tetragonal NaReO$_4$ (sodium rhenate(VII)) (space group No. 88), (001) facet, slab thickness = 5.8 Å / PBEsol / ionization energy: 7.98 eV